DFT results

r2SCAN+rVV10 run on CPONCl2 in P21/c finished: electron occupation of the 2p subshell per nitrogen atom = 4.0, centroid of the occupied N 2p PDOS (E_VBM = 0) = -4.78 eV, electron occupation of the 3p subshell per chlorine atom = 5.2, centroid of the occupied Cl 3p PDOS (E_VBM = 0) = -2.66 eV
r2SCAN+rVV10 run on monoclinic CdSnSbP in Cc finished: electron occupation of the 4d subshell per cadmium atom = 10, centroid of the occupied Cd 4d PDOS (E_VBM = 0) = -8.72 eV, electron occupation of the 5s subshell per tin atom = 1.3, centroid of the occupied Sn 5s PDOS (E_VBM = 0) = -8.23 eV, electron occupation of the 5p subshell per tin atom = 2.3, electron occupation of the 5s subshell per antimony atom = 1.7
r2SCAN meta-GGA run on orthorhombic LaMnSi2 in Cmcm finished: electron occupation of the 3p subshell per silicon atom = 3.0, occupied Si 3p band center relative to the Fermi level = -3.37 eV
r2SCAN meta-GGA run on monoclinic La2AuIn2 in C2/m finished: electron occupation of the 5d subshell per lanthanum atom = 2.0, occupied La 5d band center relative to the Fermi level = -1.79 eV, electron occupation of the 4f subshell per lanthanum atom = 0.1, occupied La 4f band center relative to the Fermi level = -1.17 eV, electron occupation of the 5d subshell per gold atom = 9.5, occupied Au 5d band center relative to the Fermi level = -4.64 eV
r2SCAN+rVV10 run on CsRuCl6 in R-3m finished: electron occupation of the 5p subshell per cesium atom = 6.0, centroid of the occupied Cs 5p PDOS (E_VBM = 0) = -6.22 eV, electron occupation of the 4d subshell per ruthenium atom = 6.0, centroid of the occupied Ru 4d PDOS (E_VBM = 0) = -3.87 eV, electron occupation of the 3p subshell per chlorine atom = 5.3, centroid of the occupied Cl 3p PDOS (E_VBM = 0) = -1.83 eV
r2SCAN meta-GGA run on Sr3ZnIn2 in Cmmm finished: electron occupation of the 3d subshell per zinc atom = 10, occupied Zn 3d band center relative to the Fermi level = -7.20 eV, electron occupation of the 5s subshell per indium atom = 1.7, occupied In 5s band center relative to the Fermi level = -5.13 eV, electron occupation of the 5p subshell per indium atom = 2.8, occupied In 5p band center relative to the Fermi level = -1.19 eV
r2SCAN+rVV10 run on orthorhombic YCuSnTe3 in Cmcm finished: electron occupation of the 5s subshell per tellurium atom = 1.8, centroid of the occupied Te 5s PDOS (E_VBM = 0) = -11.25 eV, electron occupation of the 5p subshell per tellurium atom = 4.6, centroid of the occupied Te 5p PDOS (E_VBM = 0) = -2.71 eV
r2SCAN meta-GGA run on monoclinic CsBe2P3O10 in C2/c finished: electron occupation of the 5p subshell per cesium atom = 6.0, centroid of the occupied Cs 5p PDOS (E_VBM = 0) = -5.16 eV, electron occupation of the 3p subshell per phosphorus atom = 1.1, centroid of the occupied P 3p PDOS (E_VBM = 0) = -5.35 eV, electron occupation of the 2p subshell per oxygen atom = 5.0, centroid of the occupied O 2p PDOS (E_VBM = 0) = -2.84 eV
r2SCAN meta-GGA run on rhombohedral Sc4Au3Zn in R-3m finished: electron occupation of the 3d subshell per scandium atom = 1.9, occupied Sc 3d band center relative to the Fermi level = -2.24 eV, electron occupation of the 5d subshell per gold atom = 9.6, occupied Au 5d band center relative to the Fermi level = -5.28 eV, electron occupation of the 3d subshell per zinc atom = 9.9, occupied Zn 3d band center relative to the Fermi level = -7.37 eV
r2SCAN meta-GGA run on tetragonal TiVCo2 in P4/mmm finished: electron occupation of the 3d subshell per titanium atom = 3.0, occupied Ti 3d band center relative to the Fermi level = -2.31 eV, electron occupation of the 3d subshell per vanadium atom = 4.0, occupied V 3d band center relative to the Fermi level = -1.87 eV, electron occupation of the 3d subshell per cobalt atom = 7.8, occupied Co 3d band center relative to the Fermi level = -2.52 eV
r2SCAN meta-GGA run on tetragonal NH4AgCl3 in P-4m2 finished: electron occupation of the 3p subshell per chlorine atom = 5.6, occupied Cl 3p band center relative to the Fermi level = -2.32 eV
r2SCAN+rVV10 run on triclinic C10H8Cl4N2Zn in P-1 finished: electron occupation of the 2p subshell per nitrogen atom = 3.6, centroid of the occupied N 2p PDOS (E_VBM = 0) = -4.35 eV, electron occupation of the 1s subshell per hydrogen atom = 0.7, centroid of the occupied H 1s PDOS (E_VBM = 0) = -5.62 eV, electron occupation of the 3d subshell per zinc atom = 10, centroid of the occupied Zn 3d PDOS (E_VBM = 0) = -4.54 eV
r2SCAN meta-GGA run on rhombohedral RbBa3BiO6 in R-3c finished: electron occupation of the 4p subshell per rubidium atom = 5.9, centroid of the occupied Rb 4p PDOS (E_VBM = 0) = -9.32 eV, electron occupation of the 5p subshell per barium atom = 5.9, centroid of the occupied Ba 5p PDOS (E_VBM = 0) = -10.69 eV, electron occupation of the 6s subshell per bismuth atom = 1.0, centroid of the occupied Bi 6s PDOS (E_VBM = 0) = -8.01 eV
r2SCAN meta-GGA run on monoclinic BaSnGeO5 in C2/c finished: electron occupation of the 5p subshell per barium atom = 5.9, centroid of the occupied Ba 5p PDOS (E_VBM = 0) = -9.73 eV, electron occupation of the 5s subshell per tin atom = 0.6, centroid of the occupied Sn 5s PDOS (E_VBM = 0) = -6.51 eV, electron occupation of the 5p subshell per tin atom = 0.9, centroid of the occupied Sn 5p PDOS (E_VBM = 0) = -3.78 eV
r2SCAN meta-GGA run on tetragonal YMgAu2 in P4/mmm finished: electron occupation of the 4d subshell per yttrium atom = 2.3, occupied Y 4d band center relative to the Fermi level = -2.75 eV, electron occupation of the 5d subshell per gold atom = 9.7, occupied Au 5d band center relative to the Fermi level = -5.02 eV
r2SCAN+rVV10 run on monoclinic RbPb2YCl8 in P2/m finished: electron occupation of the 4p subshell per rubidium atom = 6.0, centroid of the occupied Rb 4p PDOS (E_VBM = 0) = -8.61 eV, electron occupation of the 6s subshell per lead atom = 2.0, centroid of the occupied Pb 6s PDOS (E_VBM = 0) = -5.86 eV, electron occupation of the 6p subshell per lead atom = 1.2, electron occupation of the 4d subshell per yttrium atom = 1.6